Calculated properties

- rhombohedral ordered Sc0.5Ga0.5N (R-3m), +2% uniaxial strain along [0001], other dimensions held: HSE06 theoretical smallest valence-to-conduction band gap at the same k-point 3.981 eV
- orthorhombic SrNiAgSi2 (F222): AM05 average volume per atom 18 A^3/atom
- triclinic Na2AsPS4 (P1), +2% uniaxial strain along [001]: PBEsol lowest zone-center optical phonon frequency (negative if imaginary) 56.30 1/cm, direction-averaged optical dielectric constant 5.712, long-wavelength index of refraction (isotropic average) 2.390
- rhombohedral VPbO2 (R-3m), -2% uniaxial strain along [11-20]: PBEsol cell length c 20.72 Å, mass density 8.502 g/cc, mean nearest-neighbour distance 2.133 Å, minimum first-shell coordination distance d_min of Pb 2.492 Å, maximum first-shell bond length around lead 2.492 Å, average transverse strain 0.768 %
- rhombohedral Ba2SrMn2O8 (R-3m): MACE-MPA-0 (machine-learned potential) average volume per atom 16 A^3/atom
- monoclinic Sc2InAl3Sb6 (Pm): PET-OMat-S (machine-learned potential) average volume per atom 26 A^3/atom
- orthorhombic La2NiZn (Amm2), +3% biaxial strain in the (001) plane: HISS (remark: without LO-TO splitting) top zone-centre optical mode 164 1/cm
- orthorhombic Mg4TeS2Se (Pmm2): OFR2 electron band mass 0.28 mₑ
- A15 Ti3Ir, +3.6% biaxial strain in the (001) plane: SevenNet-l3i5 (machine-learned potential) (remark: without LO-TO splitting) top zone-centre optical mode 380 1/cm
- cubic Sc6Al2CN (Fm-3m), -2.4% uniaxial strain along [111]: PBEsol average volume per atom 17 A^3/atom
- orthorhombic WAu5 (Cmmm): PBEsol lowest zone-center optical phonon frequency (negative if imaginary) 59.79 1/cm
- orthorhombic Pt4Ge (Cmmm): MACE-MPA-0 (machine-learned potential) maximum phonon frequency at Γ (simulation cell) 244.5 1/cm
- rhombohedral NaLi4NBr2 (R-3m): HSE06 incompressibility 34 GPa
- tetragonal LaFe2In2B (P4/mmm): r²SCAN lowest zone-center optical phonon frequency (negative if imaginary) 81.35 1/cm
- orthorhombic Ga3AlPAs3 (Pmm2), +1.5% uniaxial strain along [010], other dimensions held: LDA energy difference ΔE with respect to the unstrained lattice 2.178 meV per atom, stress along the uniaxial loading direction (positive for tension) 2.158 GPa
- orthorhombic NbRuPtPd (Pmmm): PET-MAD-S 1.6 (machine-learned potential) incompressibility 215 GPa
- rhombohedral Sr2ZnAl (R3m): PBEsol average volume per atom 34 A^3/atom
- tetragonal VRhCoZn (I-4m2), at 20 GPa: PBEsol D(E) averaged from about 0.2 eV below to about 0.2 eV above EF 0.476 states/eV per atom, average band velocity magnitude at EF 4.150 10⁵ m/s
- tetragonal diiron boride (I4/mcm): r²SCAN E_form -0.2 eV per atom [measured: formation enthalpy = -71.13 kJ/mol (298 K)]
- monoclinic GaAlB2N4 (Cm): SevenNet-l3i5 (machine-learned potential) E_form -0.8 eV per atom
- Cs2MgPbTe4 (I-42m): PBEsol polycrystalline shear modulus in the Voigt-Reuss-Hill approximation 7.52 GPa, aggregate Young's modulus Y (VRH) 19.57 GPa, single-crystal elastic constant C11 29.24 GPa, single-crystal elastic constant C12 9.61 GPa, single-crystal elastic constant C13 7.57 GPa
- half-Heusler CoNbSb (F-43m): MACE-MPA-0 (machine-learned potential) average volume per atom 18 A^3/atom
- tetragonal CdZnSn2As4 (I-4): MACE-MPA-0 (machine-learned potential) incompressibility 54 GPa
- rhombohedral tungsten diboride (WB2) (R-3m): optB88-vdW D(E) averaged from about 0.2 eV below to about 0.2 eV above EF 0.304 states/eV per atom
- rhombohedral Sr2AuN (R-3m): r2SCAN0 theoretical smallest valence-to-conduction band gap at the same k-point 2.296 eV
- VSb2 (I4/mcm), on the lattice of FeSb2: LDA (VWN) D(E) averaged from about 0.2 eV below to about 0.2 eV above EF 0.931 states/eV per atom
- Al2AsSb (I-42d), -1.2% biaxial strain in the (001) plane: r²SCAN lattice parameter a 5.862 Å, cell length c 11.95 Å, mass density 4.053 g/cc, mean nearest-neighbour distance 2.513 Å, minimum first-shell coordination distance d_min of Sb 2.649 Å, maximum first-shell bond length around antimony 2.649 Å
- orthorhombic VRuIrPt (Pmmm), on the lattice of VFeIrPt: PBEsol+DMFT largest long-lived d-shell local moment in the paramagnetic state 0.167 Bohr magnetons, maximum instantaneous local moment of a d shell 1.822 Bohr magnetons, quasiparticle mass enhancement 1.150
- orthorhombic TiGaSi (Cmcm): PBEsol+DMFT largest long-lived d-shell local moment in the paramagnetic state 0.133 Bohr magnetons, maximum instantaneous local moment of a d shell 1.635 Bohr magnetons, quasiparticle mass enhancement 1.124
- Tl2Ga2Se3Te (R3m): HSE06+D3(BJ) electron band mass 0.08 mₑ
- rocksaline MgMoN2, +0.8% biaxial strain in the (11-20) plane: r²SCAN energy difference ΔE with respect to the unstrained lattice 2.140 meV per atom, mean in-plane stress σ∥ (positive = tensile) 4.631 GPa
- InAlO3 (Cmc21): HSE06+D3(BJ) average volume per atom 12 A^3/atom